Q: What does MEAM (force field) give for the (0001) surface of Fe2Mn (space group P-3m1) (17.9 Å film) (remark: not the ground state)?
A: The γ_surf is 2.0 J/m².

Q: What does PBE give for the (11-20) surface of InAlPSb (space group P3m1) (8.5 Å film)?
A: The γ_surf is 0.2 J/m².

Q: What does PBEsol give for a neutral S vacancy (V_S) in a sheet of WSSe (36-atom cell) (remark: doubtful)?
A: The IP is 5.1 eV.

Task: estimate the PBE result for GaAl3N3P (space group P3m1).
Answer: E_form -0.8 eV per atom

Task: estimate the optB86b-vdW result for Hg on the In site (Hg_In) in chalcopyrite copper indium diselenide (1 in 8) (remark: doubtful: it includes the strain energy of another functional's geometry).
Answer: energy of substitution 1.0 eV

Q: What does WC give for the (010) Hg3ZnSe2Te2 surface (space group Cm) (4.4 Å film)?
A: The IP is 5.3 eV.

Q: What does r2SCAN+D3(BJ) give for NaLiTa2O6 (space group R3)?
A: The average volume per atom is 11 A^3/atom.

Q: What does r2SCAN+rVV10 give for the (010) surface of TiSi (space group Cmmm) (8.2 Å film)?
A: The average DOS within approximately ±0.2 eV of the Fermi level is 0.751 states/eV per atom.

Q: What does LAK give for SrPbHf2Si6O18 (space group P312)?
A: The orientationally averaged effective hole mass (harmonic average) is 1.982 m₀.

Q: What does r2SCAN give for the (0001) surface of WCoAl (space group P3112) (6.4 Å film)?
A: The average DOS within approximately ±0.2 eV of the Fermi level is 0.514 states/eV per atom.

Task: estimate the PBE result for neutral H in an interstitial position (H_i) in Sc2AlN3 (space group P2/m) (24-atom cell).
Answer: calculated width of the largest electronic gap close to E_F 0.539 eV and calculated energy of the lowest unoccupied state relative to the highest occupied state 0.000 eV

Q: What does MACE-MPA-0 (machine-learned potential) give for the (11-20) Cd2Be2S3Te surface (space group P3m1) (3.9 Å film)?
A: The γ_surf is 0.0 J/m².

Q: What does r2SCAN give for Zr on the Ti site (Zr_Ti) (next to 6 N) in Ti3CN2 (space group P-3m1) (1 in 12)?
A: The lattice constant a is 3.046 Å, the lattice constant c is 7.452 Å, the ⟨d_NN⟩ (dopant site, 6-fold coordination) is 2.192 Å and the relative change in mean atomic volume is 2.497 %.

Task: estimate the PBE result for the (100) surface of CaN2 (space group I4/mmm) (3.6 Å film).
Answer: E_vac − E_F 2.9 eV

Task: estimate the HSE06 result for the (110) Mg3ZnO4 surface (space group P4/mmm) (4.3 Å film).
Answer: calculated VBM–CBM gap 3.7 eV

Q: What does r2SCAN+D3(BJ)-ATM give for a neutral Sn vacancy (V_Sn) in NiAs-type SnCu (32-atom cell)?
A: The average DOS within approximately ±0.4 eV of the Fermi level is 0.320 states/eV per atom.

Task: estimate the PBEsol+D3(BJ) result for an atomically thin sheet of H2CdO2 (space group P-3m1) (2 layers).
Answer: CBM depth below vacuum 2.3 eV

In the lab, SnSe (Pnma) shows a work function of 3.9 eV.
Q: What does r2SCAN+rVV10 give for the (110) rock-salt tin monoselenide surface (14.7 Å film)?
A: The E_vac − E_F is 4.2 eV.

Task: estimate the LDA result for Ni2CuIn3 (space group Cmmm).
Answer: calculated VBM–CBM gap 0.0 eV

Q: What does HSE06@PBE give for the (100) InGaAlAs3 surface (space group Imm2) (6.2 Å film)?
A: The CBM depth below vacuum is 4.6 eV.

Q: What does PBE give for Au2PbP2 (space group Cmcm)?
A: The E_form is -0.2 eV per atom.

Q: What does LDA give for WMoTe4 (space group P-6m2)?
A: The elastic constant C13 is 14.25 GPa, the elastic constant C33 is 53.77 GPa and the elastic constant C44 is 27.49 GPa.

Q: What does MEAM (force field) give for Ni2Cu5 (space group C2/m) (remark: without LO-TO splitting)?
A: The highest optical phonon frequency at Γ is 252 cm-1.

Task: estimate the PBEsol result for the (11-20) surface of Ba2N (space group R-3m) (3.9 Å film).
Answer: average nearest-neighbor distance 2.486 Å, slab thickness d between the centres of the outermost atoms 2.363 Å and minimum nearest-neighbour distance 2.486 Å

Q: What does PBE+D3(BJ) give for NbSnS4 (space group C2/m)?
A: The lattice constant a is 23.18 Å, the lattice parameter b is 3.507 Å, the lattice constant c is 6.442 Å, the mass per unit volume is 4.475 g/cc, the average nearest-neighbor distance is 2.486 Å and the β (conventional cell) is 105.6 °.

Task: estimate the PBE result for the (11-20) surface of LaLuO3 (space group P3m1) (5.6 Å film).
Answer: IP 4.1 eV

Q: What does PBEsol give for InGaSn4P2 (space group P-6m2)?
A: The average volume per atom is 23 A^3/atom.

Q: What does PBE give for Ga5P4As (space group R3m)?
A: The lattice constant a is 3.927 Å, the lattice constant c is 48.09 Å, the mass per unit volume is 4.246 g/cc, the average nearest-neighbor distance is 2.391 Å and the minimum nearest-neighbour distance is 2.381 Å.

Q: What does PBE+D3(BJ) give for Hf2ZrS4Se2 (space group C2/m)?
A: The lattice constant a is 6.320 Å, the lattice parameter b is 10.96 Å, the lattice constant c is 5.904 Å, the mass per unit volume is 5.967 g/cc, the average nearest-neighbor distance is 2.567 Å and the β (conventional cell) is 90.93 °.

Q: What does PBEsol give for K2TaNbO6 (space group Pm)?
A: The lattice constant a is 3.978 Å, the lattice parameter b is 7.958 Å and the lattice constant c is 4.018 Å.

Task: estimate the PBE result for KNaNiF6 (space group F-43m).
Answer: E_form -2.2 eV per atom

Q: What does PBEsol give for an atomically thin sheet of NbW3Te6S2?
A: The E_form is -0.3 eV per atom.